* uncovered (111) face of rhodium, W atom (in F5W; bonded to 5 F, and to Rh of the surface) of the adsorbed product of the step WF6 → WF5* + F*, coverage 1.01 per nm²: PBEsol ΔSCF on r2SCAN+rVV10 geometries (remark: its lab check passed, but had no case like this; its calibration, in a metal, may not carry over; the product may have lower forms; less sure for a transition metal in a compound) EB(W 4f7/2) (EF = 0, calibrated to one experimental line) 33.98 eV
* aminated monoclinic HfO2(001) slab with 3.8 NH2 and 3.8 OH per nm², both in bridge sites, W atom (in F5W; bonded to 5 F, and to N and O of the surface) of reacted WF6 (split into F5H2NW (with NH2 from the slab, on Hf and O) and F (on Hf)), coverage 0.95 per nm²: HSE06 ΔSCF on r2SCAN+rVV10 geometries (remark: its lab check passed, but had no case like this; the surface is metastable, as it has a lower form; its calibration, in a metal, may not carry over; other products may be lower; less sure, as electrons probably drifted into a level that the hole pulls down; functionals disagree widely; less sure for a transition metal in a compound) W 4f7/2 BE (vs. E_vac of the adsorbate-free surface, one-point calibration to experiment) 41.83 eV
* amorphous InGaZn4O7 with an amorphous Al2O3 overlayer, added W atom (bonded to 6 O at 1.77 to 2.12 Å; 2.7 Å into the amorphous InGaZn4O7 from the interface) at W on Zn's site with added H (charge +5; 1.9 Å into the amorphous InGaZn4O7 from the interface) in a stack: r2SCAN ΔSCF on HSE06 geometries (remark: atoms' shifts narrowly missed their lab check; one small model of the interface; includes a wider rearrangement of the stack; an unsure alignment) W 4f7/2 photoelectron binding energy Eb (from the a-InGaZn4O7 valence-band top, scale anchored to one experimental line) 33.94 eV
* bare W(110), surface W atom (bonded to 10 W, and to 2 C and Hf of the adsorbate; 0.3 Å above the adsorbate-free surface's top heavy atom) beside intact adsorbed HfCp(NMe2)3, coverage 0.88 per nm²: r2SCAN ΔSCF on r2SCAN+rVV10 geometries (remark: its lab check passed, but had no case like this; partly dissociated, with a bond stretched by over 18%) EB(W 4f7/2) (EF = 0, calibrated to one experimental line) 31.60 eV, binding energy offset of the tungsten 4f7/2 photoemission peak from the substrate's own peak 0.21 eV, W 4f7/2 core-level shift excluding final-state screening, relative to the same line of the substrate 0.35 eV, final-state relaxation term in BE(W 4f7/2) − BE(substrate W 4f7/2) -0.14 eV
* clean (110) surface of GaAs, W atom (in F5W; bonded to 5 F, and to As of the surface) of the adsorbed product of the step WF6 → WF5* + F*, coverage 0.74 per nm²: PBEsol ΔSCF on r2SCAN+rVV10 geometries (remark: its lab check passed, but had no case like this; its calibration, in a metal, may not carry over; the product may have lower forms; less sure, as electrons probably drifted into a level that the hole pulls down; less sure for a transition metal in a compound) W 4f7/2 BE (vs. E_vac of the adsorbate-free surface, one-point calibration to experiment) 39.72 eV
* hydroxylated α-Al2O3(0001) (15.3 bridging OH/nm²), W atom (in C5O5W; bonded to 5 C, and to O of the surface) of the adsorbed product of the step W(CO)6 → W(CO)5* + CO, coverage 0.73 per nm²: HSE06 ΔSCF on r2SCAN+rVV10 geometries (remark: its lab check passed, but had no case like this; its calibration, in a metal, may not carry over; the product may have lower forms; less sure for a transition metal in a compound) W 4f7/2 BE (vs. E_vac of the adsorbate-free surface, one-point calibration to experiment) 35.88 eV
* W(110)/a-SiO2/W(110) stack with 1.8 extra O atoms per nm², W atom (bonded to 1 O at 2.02 Å and 10 W at 2.67 to 3.21 Å; bonded to the added O; 4.4 Å into the electrode from the electrode's other outer plane) at interstitial O (3.6 Å into the electrode from the electrode's outer plane) in a stack: r2SCAN ΔSCF (remark: atoms' shifts narrowly missed their lab check; one small model of the interface; the stack has a lower, rebuilt form) W 4f7/2 core-electron binding energy (CEBE) from the Fermi level, with one-line calibration to experiment 31.30 eV, W 4f core-electron binding energy (CEBE) minus its mean inside the electrode without the defect 0.20 eV